Q: What does r2SCAN meta-GGA give for tetragonal Ni₂Y₂Sb in P4/mbm, tetragonal?
A: The hyperbolic bandwidth is 0.00 eV and the mean ε2 over 800–2500 nm (interband only, no Drude term) is 33.

Task: estimate the r2SCAN meta-GGA result for tetragonal SnPd₃Sr₂Ge₄ in P4̄m2, tetragonal.
Answer: hyperbolic bandwidth 0.00 eV and mean ε2 over 800–2500 nm (interband only, no Drude term) 34

Task: estimate the r2SCAN meta-GGA result for tetragonal Sn₄PdNi₃La₂ in P4̄m2, tetragonal.
Answer: hyperbolic bandwidth 0.00 eV and mean ε2 over 800–2500 nm (interband only, no Drude term) 26

Task: estimate the r2SCAN meta-GGA result for tetragonal Sn₂Ga₂Zn in P4/mbm, tetragonal.
Answer: hyperbolic bandwidth 0.00 eV and mean ε2 over 800–2500 nm (interband only, no Drude term) 101

Q: What does r2SCAN meta-GGA give for hexagonal AuHf₂C in P6₃/mmc, hexagonal?
A: The hyperbolic bandwidth is 0.00 eV and the mean ε2 over 800–2500 nm (interband only, no Drude term) is 27.

Task: estimate the r2SCAN meta-GGA result for tetragonal CrMoNb₆ in I4/mmm, tetragonal.
Answer: hyperbolic bandwidth 0.00 eV and mean ε2 over 800–2500 nm (interband only, no Drude term) 46

Q: What does r2SCAN meta-GGA give for tetragonal PdCu₂SiS₄ in I4̄2m, tetragonal?
A: The hyperbolic bandwidth is 0.00 eV and the mean ε2 over 800–2500 nm (interband only, no Drude term) is 16.

Task: estimate the r2SCAN meta-GGA result for orthorhombic CoMg₄La in Pmma, orthorhombic.
Answer: hyperbolic bandwidth 0.00 eV and mean ε2 over 800–2500 nm (interband only, no Drude term) 40

Task: estimate the r2SCAN meta-GGA result for orthorhombic ZnBe₂Zr₂ in Cmmm, orthorhombic.
Answer: hyperbolic bandwidth 0.00 eV and mean ε2 over 800–2500 nm (interband only, no Drude term) 24

Task: estimate the r2SCAN meta-GGA result for Sc3MnRh4 in R-3m.
Answer: hyperbolic bandwidth 0.00 eV and mean ε2 over 800–2500 nm (interband only, no Drude term) 43

Q: What does r2SCAN meta-GGA give for tetragonal MgY₂Ca in P4mm, tetragonal?
A: The hyperbolic bandwidth is 0.00 eV and the mean ε2 over 800–2500 nm (interband only, no Drude term) is 34.

Q: What does r2SCAN meta-GGA give for Tm2NiSn6 in Cmmm?
A: The hyperbolic bandwidth is 0.00 eV and the mean ε2 over 800–2500 nm (interband only, no Drude term) is 40.

Q: What does r2SCAN meta-GGA give for MgIn6Sn5 in Cmmm?
A: The hyperbolic bandwidth is 0.00 eV and the mean ε2 over 800–2500 nm (interband only, no Drude term) is 81.

Q: What does r2SCAN meta-GGA give for Th7Rh3 in P63mc?
A: The hyperbolic bandwidth is 0.00 eV and the mean ε2 over 800–2500 nm (interband only, no Drude term) is 80.

Q: What does r2SCAN meta-GGA give for orthorhombic CuY₃S in Pnma, orthorhombic?
A: The hyperbolic bandwidth is 0.00 eV and the mean ε2 over 800–2500 nm (interband only, no Drude term) is 32.

Q: What does r2SCAN meta-GGA give for hexagonal AlIrMg₂ in P6₃/mmc, hexagonal?
A: The hyperbolic bandwidth is 0.00 eV and the mean ε2 over 800–2500 nm (interband only, no Drude term) is 23.

Task: estimate the r2SCAN+rVV10 result for SrPdSnSb in Cmcm.
Answer: hyperbolic bandwidth 0.00 eV and mean ε2 over 800–2500 nm (interband only, no Drude term) 29

Task: estimate the r2SCAN meta-GGA result for orthorhombic Zn₅Cu in Pmma, orthorhombic.
Answer: hyperbolic bandwidth 0.00 eV and mean ε2 over 800–2500 nm (interband only, no Drude term) 17

Task: estimate the r2SCAN meta-GGA result for monoclinic Au₅Ge₂Sb₂ in C2/m, monoclinic.
Answer: hyperbolic bandwidth 0.00 eV and mean ε2 over 800–2500 nm (interband only, no Drude term) 50

Q: What does r2SCAN meta-GGA give for monoclinic IrCa₃C₄ in C2/m, monoclinic?
A: The hyperbolic bandwidth is 0.61 eV and the mean ε2 over 800–2500 nm (interband only, no Drude term) is 4.0.

Task: estimate the r2SCAN meta-GGA result for NiPdGe in P4/nmm.
Answer: hyperbolic bandwidth 0.00 eV and mean ε2 over 800–2500 nm (interband only, no Drude term) 37

Q: What does r2SCAN meta-GGA give for CuZn2 in C2/m?
A: The hyperbolic bandwidth is 0.00 eV and the mean ε2 over 800–2500 nm (interband only, no Drude term) is 15.

Q: What does r2SCAN meta-GGA give for orthorhombic SnGaPt₂ in Pnma, orthorhombic?
A: The hyperbolic bandwidth is 0.00 eV and the mean ε2 over 800–2500 nm (interband only, no Drude term) is 30.

Q: What does r2SCAN meta-GGA give for tetragonal AuAg₂Sc in I4̄m2, tetragonal?
A: The hyperbolic bandwidth is 0.00 eV and the mean ε2 over 800–2500 nm (interband only, no Drude term) is 34.

Task: estimate the r2SCAN meta-GGA result for trigonal Al₈MgY₃ in P3m1, trigonal.
Answer: hyperbolic bandwidth 0.00 eV and mean ε2 over 800–2500 nm (interband only, no Drude term) 49

Task: estimate the r2SCAN meta-GGA result for tetragonal SnAg₂LaGe in I4mm, tetragonal.
Answer: hyperbolic bandwidth 0.04 eV and mean ε2 over 800–2500 nm (interband only, no Drude term) 30

Task: estimate the r2SCAN meta-GGA result for tetragonal Cu₂Sc₅Sb in I4/mcm, tetragonal.
Answer: hyperbolic bandwidth 0.00 eV and mean ε2 over 800–2500 nm (interband only, no Drude term) 38

Task: estimate the r2SCAN meta-GGA result for tetragonal Ga₃Pd₄NiLa₂ in P4̄m2, tetragonal.
Answer: hyperbolic bandwidth 0.00 eV and mean ε2 over 800–2500 nm (interband only, no Drude term) 36

Task: estimate the r2SCAN+rVV10 result for orthorhombic Bi₄Au₂Pt in Cmmm, orthorhombic.
Answer: hyperbolic bandwidth 0.00 eV and mean ε2 over 800–2500 nm (interband only, no Drude term) 37

Q: What does r2SCAN meta-GGA give for orthorhombic In₂Rh₂Mg in Imma, orthorhombic?
A: The hyperbolic bandwidth is 0.00 eV and the mean ε2 over 800–2500 nm (interband only, no Drude term) is 23.

Task: estimate the r2SCAN meta-GGA result for trigonal In₇ZnMg₄ in P3̄m1, trigonal.
Answer: hyperbolic bandwidth 0.00 eV and mean ε2 over 800–2500 nm (interband only, no Drude term) 70

Task: estimate the r2SCAN meta-GGA result for hexagonal Ga₃Ge in P6₃/mmc, hexagonal.
Answer: hyperbolic bandwidth 0.00 eV and mean ε2 over 800–2500 nm (interband only, no Drude term) 98